Compound	Symmetry	System	Theory	Remark	Result	experimental value
GeN₂OSi	P2₁, #4	-	LDA	doubtful: it includes the strain energy of another functional's geometry	energy of mixing from Si2N2O and Ge2N2O in the Cmc21 structure 2.690 meV/atom	-
AlInN₂	Cm, #8	neutral interstitial indium, cell size N_atoms = 36	HSE06+D4	-	theoretical widest gap near the Fermi level 0.829 eV; theoretical gap between filled and empty levels 0.000 eV	Al0.5In0.5N (alloy, wurtzite, P63mc): optical gap 2.56 eV (film, sputtered on sapphire, degenerate n-type 10^20-10^21 cm-3, Burstein-Moss shifted)